## Au6Si [No. 123], neutral Au vacancy defect (site 2 of 3), supercell of 28 atoms, under silicon-rich conditions
r2SCAN+D4 results
defect formation energy: 0.51 eV

## Mg3VRh4 [No. 123]
DFT (LDA) results
net moment: 0.00 μB per atom

## YLuTa2O8 [No. 82]
DFT-HSE06 results
computed band gap: 6.04 eV

## full-Heusler MgPd2Sb, (110)-oriented surface, 11.4-Å-thick slab
WC results
density of states within about 0.2 eV of the Fermi level: 0.370 states/eV per atom